Computed values

Q: What does PBEsol give for the (110) surface of Ir2Ni (Immm) (13.0 Å film)?
A: The average DOS within approximately ±0.2 eV of the Fermi level is 1.200 states/eV per atom.

Task: estimate the PBEsol0 result for α-manganese sulfate.
Answer: calculated band-gap energy 5.65 eV

Task: estimate the PBEsol result for a substitutional Au impurity at the Pd site (Au_Pd) in RhPd3As8 (R-3) (site fraction 1/6).
Answer: average DOS within approximately ±0.4 eV of the Fermi level 0.265 states/eV per atom

Task: estimate the HSE06 result for a neutral Mo-on-Ta antisite (Mo_Ta) in TaNbMoP3 (Cm) (36-atom cell, μi = μi(pure element)) (remark: doubtful: it includes the strain energy of another functional's geometry).
Answer: defect formation enthalpy ΔHf 0.88 eV

Q: What does HSE06 give for the (010) surface of Ga4Se3Te3 (Cm) (4.0 Å film)?
A: The EA is 3.62 eV.

Task: estimate the r2SCAN result for Li2AlGaSeTe3 (P1).
Answer: electron effective mass m* 0.56 mₑ

Q: What does r2SCAN give for HfPdNi (I4mm)?
A: The E_f is -0.60 eV atom⁻¹.

Task: estimate the r2SCAN+D3(BJ) result for a neutral Hf vacancy (next to 2 S and 4 Se) in Hf3ZrS2Se6 (P1) (36-atom cell).
Answer: average nearest-neighbor outward relaxation at the defect site -0.120 Å and greatest distance moved by any host atom 0.868 Å

Q: What does HSE06 give for Zr2AgS4 (I41/amd)?
A: The average DOS within approximately ±0.4 eV of the Fermi level is 0.340 states/eV per atom.

Task: estimate the PBEsol result for a (001) slab of RhPt8Al2 (C2/m) (5.9 Å thick film).
Answer: average DOS within approximately ±0.2 eV of the Fermi level 0.934 states/eV per atom

Task: estimate the r2SCAN+D3(BJ) result for ZrSSe (P2/m).
Answer: volume 24.2 Å³/atom

Task: estimate the PBEsol result for Sc4ZrTaCo6 (I4/mmm).
Answer: total magnetic moment per atom 0.21 μB/atom

Task: estimate the r2SCAN result for SrLaGa2 (P21/m).
Answer: shortest interatomic distance d_min 2.665 Å

Q: What does LAK give for a neutral Ir-on-Al antisite (Ir_Al) in Mg2IrAl3 (P63/mmc) (36 atoms per supercell)?
A: The average DOS within approximately ±0.4 eV of the Fermi level is 0.376 states/eV per atom.

Q: What does r2SCAN+D3(BJ) give for a substitutional I impurity at the Se site (I_Se) (site 2 of 3) in InGa3TeSe3 (P3m1) (site fraction 1/12)?
A: The a is 3.943 Å, the lattice parameter c is 16.58 Å, the mean distance between the dopant and its 3 nearest neighbours is 2.815 Å and the relative change in mean atomic volume is 1.763 %.

Task: estimate the r2SCAN+D3(BJ) result for TaSe2 (tantalum diselenide) (C2/m).
Answer: average nearest-neighbor distance around Se (CN = 3) 2.597 Å